First-principles data

formula; space group; system; measured; theory; photon energy at which the absorption coefficient reaches 10 μm⁻¹ [eV]; optical reflectivity at a wavelength of 589 nm [%]; n(589 nm); 589 nm extinction coefficient; n(193 nm); 193 nm extinction coefficient
tetragonal LiLuCl₄; I4₁/a; -; -; DFT-HSE06; 6.606; 8.872; 1.849; 0.000; 2.396; 0.052
trigonal Ca₃Mg₂Cu₂P₄; P-3m1; -; -; EV93; 2.059; 40.38; 4.404; 0.586; 1.576; 2.275
Pb2HfSnO6; P4/mmm; -; -; DFT-PBEsol; 3.415; 21.89; 2.758; 0.000; 2.112; 2.125
Al4CO4; Cmc21; +6.75% shear strain between [010] and [100]; unstrained Al4CO4 (orthorhombic): refractive index = 1.985 (at 589 nm, least principal value); DFT-PBEsol; 4.933; 10.01; 1.926; 0.000; 2.384; 0.769